PET-OMat-S (machine-learned potential) gives Ba2MnO3 in C2/c (remark: not the ground state) a compression modulus of 65 GPa. LDA gives CoAg intermetallic in P$\bar{6}$m2 a compression modulus of 177 GPa. SevenNet-l3i5 (machine-learned potential) gives magnesium zinc chloride (MgZn$_{3}$Cl$_{8}$) in P1 a compression modulus of 5 GPa. PET-OMat-S (machine-learned potential) predicts that Pd$_{2}$AgSn$_{2}$ intermetallic in P3m1 has a compression modulus of 96 GPa. PBEsol gives vanadium rhenium boride (VReB$_{4}$) in P$\bar{6}$m2 a compression modulus of 301 GPa. PET-OMat-S+D3(BJ) (machine-learned potential) gives Cu$_{2}$WS$_{2}$Se$_{2}$ in P2 a compression modulus of 34 GPa. MACE-MPA-0 (machine-learned potential) predicts that SrCH2O3Cl in C2/m has a compression modulus of 31 GPa. PET-OMAD-S (machine-learned potential) gives Ta2AsP in Imm2 a compression modulus of 191 GPa. PBE+D3(BJ) gives K$_{2}$MgH$_{2}$F$_{2}$ in I4/mmm a compression modulus of 35 GPa. PBE predicts that Nb$_{3}$CN$_{2}$ in P$\bar{6}$m2 has a compression modulus of 296 GPa. r²SCAN gives L10 PdAu in P4/mmm a compression modulus of 170 GPa. MACE-MPA-0+D3(BJ) (machine-learned potential) predicts that HfZrGe$_{2}$O$_{8}$ in I$\bar{4}$m2 has a compression modulus of 204 GPa. PET-OMat-S (machine-learned potential) gives Cd$_{5}$ZnP$_{2}$BiAs in Amm2 a compression modulus of 33 GPa. SevenNet-0 (machine-learned potential) gives copper indium aluminum oxide (Cu$_{2}$InAlO$_{4}$) in C2/m a compression modulus of 140 GPa. MACE-MPA-0 (machine-learned potential) gives MgCdIn$_{3}$AlO$_{8}$ in R3m a compression modulus of 132 GPa. PET-OMat-S (machine-learned potential) predicts that W2GeSi3 in Amm2 has a compression modulus of 203 GPa. PET-OMAD-S (machine-learned potential) predicts that Pb$_{4}$Sn$_{4}$S$_{4}$TeSe$_{3}$ in I4/mmm has a compression modulus of 51 GPa. PBE gives scandium indium nitride (ScInN$_{2}$) in P4/mmm a compression modulus of 179 GPa. PET-OMat-S (machine-learned potential) gives Nb$_{4}$CN$_{4}$ in I4/m a compression modulus of 221 GPa. When MgAg (Pm-3m) is measured, the bulk modulus is 66.2 GPa (beta', single crystal, 250 K, from single-crystal elastic constants). SevenNet-l3i5 (machine-learned potential) gives B2 MgAg in Pm$\bar{3}$m a compression modulus of 63 GPa. PET-OMAD-S (machine-learned potential) predicts that indium aluminum gallium nitride (In$_{3}$Al$_{2}$GaN$_{6}$) in P31m has a compression modulus of 156 GPa. PET-OMat-S (machine-learned potential) gives magnesium indium titanium nitride (MgIn$_{2}$TiN$_{4}$) in P$\bar{6}$m2 a compression modulus of 137 GPa. PET-OMat-S (machine-learned potential) predicts that In$_{3}$AsP$_{2}$ in Cc has a compression modulus of 54 GPa. MACE-MPA-0 (machine-learned potential) gives Ce$_{2}$PAs in R$\bar{3}$m a compression modulus of 65 GPa. PET-OMat-S (machine-learned potential) gives palladium nickel silicide (PdNiSi$_{2}$) in P2$_{1}$/m a compression modulus of 152 GPa. MACE-MPA-0 (machine-learned potential) predicts that Co$_{3}$Pd intermetallic in Imm2 has a compression modulus of 186 GPa. PBEsol predicts that Cd$_{2}$SeTe in P3m1 has a compression modulus of 45 GPa. SevenNet-l3i5 (machine-learned potential) gives DyLaCdZn intermetallic in F$\bar{4}$3m a compression modulus of 52 GPa. MACE-MPA-0 (machine-learned potential) predicts that indium gallium aluminum arsenide (In$_{3}$Ga$_{2}$Al$_{2}$As$_{7}$) in R3m has a compression modulus of 58 GPa. PBE gives zirconium indium nitride (Zr$_{3}$InN$_{4}$) in Pm$\bar{3}$m a compression modulus of 208 GPa. PET-OMAD-S (machine-learned potential) predicts that BaPd$_{2}$PAs in P4mm has a compression modulus of 58 GPa. PET-OMAD-S+D3(BJ) (machine-learned potential) gives Al$_{4}$As$_{3}$P in P$\bar{4}$3m a compression modulus of 77 GPa.